Calculated properties

Zr<sub>2</sub>TiRh<sub>9</sub> (space group P-3m1, no. 164) by DFT (PBEsol) → lowest optical phonon at the zone centre (negative if imaginary) 106.9 cm⁻¹
MgCaS<sub>2</sub> (space group R-3m, no. 166) by PET-OMat-S (machine-learned potential) → energy of formation -1.77 eV per atom
CaNiC<sub>2</sub> (space group Amm2, no. 38) by DFT (PBEsol) → energy of formation -0.21 eV per atom
Sr<sub>6</sub>Se<sub>3</sub>TeS<sub>2</sub> (space group C2/m, no. 12), at the lattice parameters of Ba<sub>6</sub>Se<sub>3</sub>TeS<sub>2</sub> by DFT (r2SCAN) (remark: without LO-TO splitting) → top optical phonon 167 cm⁻¹